compound; space group; system; theory; V/N [Å³/atom]
Zr3CN2; P-3m1; -; DFT (PBEsol); 12.1
MgHfPtZn; P42/mmc; +3.6% biaxial strain in the (001) plane; r2SCAN+rVV10; 17.2